Q: What does r2SCAN+SOC give for hexagonal Ni5 Ta1 (space group P-62m, #189) (-3% uniaxial strain along [0001]) (remark: doubtful: the average over energy may be far from the value at the Fermi level itself, and can even change the other way)?
A: The electronic density of states near the Fermi level (within about 0.2 eV) is 0.718 states/eV per atom.

Task: estimate the PET-OMat-S (machine-learned potential) result for SrCaRu2P2 (space group Imma).
Answer: average volume per atom 22.8 Å^3/atom

Q: What does DFT-PBEsol give for monoclinic Ag2 Cd2 Cl1 I5 (space group Cm, #8)?
A: The ⟨ε∞⟩ is 5.039 and the direction-averaged n(0) is 2.245.

Task: estimate the hybrid DFT (HSE06) result for BaMgRh2N2 (space group P4/mmm) (on the lattice of CaMgRh2N2).
Answer: frequency of the lowest Γ-point optical mode (negative values denote imaginary frequencies) -69.00 cm^-1

Task: estimate the DFT-PBEsol result for tetragonal Al4 Cu2 Ru1 (space group I4/mmm, #139).
Answer: elastic tensor component C33 168.8 GPa, elastic tensor component C44 105.5 GPa, polycrystalline Poisson's ratio ν (Hill average) 0.292, polycrystalline P-wave velocity 6.436 km s⁻¹, vt (polycrystal) 3.490 km s⁻¹ and Debye temperature from elastic constants 476.8 K

Q: What does rigid-ion Morse (force field) give for Zn5NiO6 (space group C2/m) (remark: without LO-TO splitting)?
A: The highest phonon wavenumber at q = 0 (without LO–TO splitting) is 724 cm^-1.

Task: estimate the vdW-DF result for Ti3RuCd2 (space group P4/mmm).
Answer: average volume per atom 18.1 Å^3/atom

Task: estimate the hybrid DFT (HSE06) result for cubic Nb1 W1 (space group Fd-3m, #227) (-3% uniaxial strain along [001], other dimensions held).
Answer: electronic density of states near the Fermi level (within about 0.2 eV) 0.549 states/eV per atom, Fermi-surface average of vF 8.377 10⁵ m/s, strain energy per atom 21.23 meV per atom and uniaxial stress (tension positive) -14.25 GPa

Task: estimate the revPBE0 result for tetragonal Al2 Mg1 Se4 (space group P-42m, #111).
Answer: computed minimum direct band gap 3.968 eV

Task: estimate the optB86b-vdW result for rhombohedral La2 Ni1 O6 Zn1 (space group R-3, #148).
Answer: computed minimum direct band gap 1.105 eV

Task: estimate the BEEF-vdW result for GaSb (space group R-3m) (-2% uniaxial strain along [0001]).
Answer: electronic density of states near the Fermi level (within about 0.2 eV) 0.058 states/eV per atom, strain energy per atom 3.308 meV per atom and uniaxial stress (tension positive) -1.638 GPa

Task: estimate the DFT-PBEsol result for monoclinic Ga5 N6 Sc1 (space group Cm, #8).
Answer: bulk elastic modulus 178 GPa

Q: What does hybrid DFT (HSE06) give for NaInTiF6 (space group P312)?
A: The bulk elastic modulus is 21 GPa.

Task: estimate the hybrid DFT (HSE06) result for tetragonal Al1 Ga1 In2 Sb4 (space group I-42m, #121).
Answer: computed band gap 0.74 eV

Q: What does hybrid DFT (HSE06) give for rhombohedral Ag1 Au2 In6 Ni3 (space group R-3, #148) (+3% biaxial strain in the (0001) plane)?
A: The computed band gap is 0.00 eV.

Q: What does DFT (r2SCAN) give for cubic Co4 Hf1 Sc1 (space group F-43m, #216)?
A: The electronic density of states near the Fermi level (within about 0.2 eV) is 1.060 states/eV per atom, the directionally averaged bare plasma frequency is 3.250 eV and the orientation-averaged ρλ product is 11.13 10⁻¹⁶ Ω m².

Task: estimate the SevenNet-l3i5 (machine-learned potential) result for rhombohedral Co3 Cu1 Nb2 (space group R-3m, #166).
Answer: formation energy -0.10 eV/atom

Q: What does PET-OMat-S+D3(BJ) (machine-learned potential) give for tetragonal Ag1 Al1 Cd2 S4 (space group I-42m, #121) (remark: without LO-TO splitting)?
A: The highest phonon wavenumber at q = 0 (without LO–TO splitting) is 431 cm^-1.

Q: What does rVV10 give for monoclinic Br4 Nb1 O1 Tl1 (space group C2, #5) (+3.6% shear strain between [010] and [100])?
A: The strain energy per atom is 1.296 meV per atom and the shear component of the stress tensor is 0.418 GPa.

Q: What does rigid-ion Morse (force field) give for rhombohedral Mg5 O6 Zn1 (space group R32, #155) (+1% biaxial strain in the (0001) plane)?
A: The average volume per atom is 11.4 Å^3/atom.

Task: estimate the hybrid DFT (HSE06) result for orthorhombic Ca2 Co1 Ni1 P4 Pd2 (space group C222, #21).
Answer: electronic density of states near the Fermi level (within about 0.4 eV) 0.267 states/eV per atom, DOS spin polarization near EF 3.64 %, ω_max(Γ) of the simulation cell 417.7 cm^-1, maximum site-projected spin moment 2.018 μB and mixing energy relative to CaPdNiP2 and CaPdCoP2 in the I-4m2 structure 2.901 meV per atom

Q: What does DFT (r2SCAN) give for rhombohedral C1 Mo1 N1 Ta1 (space group R3m, #160)?
A: The formation energy is -0.55 eV/atom.

Task: estimate the DFT (r2SCAN) result for trigonal Ag2 Bi2 La1 Sr1 (space group P-3m1, #164).
Answer: electronic density of states near the Fermi level (within about 0.2 eV) 0.397 states/eV per atom

Q: What does DFT-PBEsol give for monoclinic Hg3 Pb1 Se2 Te2 (space group Cm, #8)?
A: The density is 8.020 g/cc, the mean nearest-neighbour (NN) spacing is 2.707 Å, the lattice parameter along the a axis is 16.55 Å, the lattice constant b is 4.416 Å, the unit-cell parameter c is 7.866 Å and the β (conventional cell) is 118.3 deg.